Task: estimate the r2SCAN+rVV10 result for C13H11N7O3 (space group P2/c).
Answer: electron occupation of the 2p subshell per carbon atom 2.5, C 2p-band center vs. VBM (occupied states) -5.13 eV, electron occupation of the 1s subshell per hydrogen atom 0.6, H 1s-band center vs. VBM (occupied states) -6.16 eV, electron occupation of the 2p subshell per oxygen atom 4.7 and O 2p-band center vs. VBM (occupied states) -2.87 eV